Ge3Mg4Se5Te2 (R3m), (0001) biaxial strain, ε_∥ = -3%, ε_⊥ = 0; DFT-PBEsol; electron band mass 0.23 m0
Ca4SeSr2Te5 (C2/m), uniaxially strained by +2% along [010]; DFT-PBEsol (remark: doubtful); electron band mass 0.35 m0
As2Cd2CsK (P3m1); DFT-HSE06 (remark: doubtful: the gap is so narrow that the bands may be inverted); electron band mass 0.05 m0
orthorhombic-I HfO2 (Pbca), +1.5% shear strain between [001] and [010]; DFT-r2SCAN; electron band mass 1.19 m0
beta-Mg2O7P2 (C2/m); mBJ; electron band mass 0.52 m0
GeO3Sn (P21/m); rSCAN (remark: doubtful); electron band mass 0.49 m0
LuO4Ta (Cmc21); DFT-r2SCAN; electron band mass 1.64 m0
BN (P-6m2), uniaxially strained by +3% along [1-100], zero transverse strain; HLE16 (remark: doubtful); electron band mass 1.40 m0
Mg3Pb5S8 (R3m), fixed Mg3Cd5S8 cell; DFT-PBEsol; electron band mass 0.57 m0
C5H13O3P (P21/c); r2SCAN+D3(BJ); electron band mass 0.64 m0
21H-CSi, -1% (0001) biaxial strain; r2SCAN+D3(BJ); electron band mass 0.49 m0 [experimental value: unstrained CSi (alpha, wurtzite, P63mc): electron mass = 0.6 m_e (300 K)]
BaO5Ti2 (Pnma), uniaxially strained by -0.8% along [010]; DFT-PBEsol; electron band mass 1.72 m0
F4Ge (C2/c); vdW-DF-cx; electron band mass 0.80 m0
F2O6P2Si (P-3), +1.5% (0001) biaxial strain; DFT (LDA); electron band mass 0.90 m0
pyrite-type N2Si; r2SCAN+rVV10; electron band mass 0.63 m0
Co4S3Sb4Se (R3), fixed Ir4Sb4SeS3 cell; DFT-HSE06; electron band mass 4.81 m0